{"formula": "NbW3CN3", "sg": "P-6m2", "case": "Mo_W defect, 1 out of 9", "xc": "r2SCAN meta-GGA", "substitutional energy [eV]": -0.4}
{"formula": "HfPt2Au", "sg": "P4/mmm", "case": "(110)-oriented surface, d_slab = 7.3 Å", "xc": "MACE-MPA-0 (machine-learned potential)", "surface energy σ [J m⁻²]": 1.1}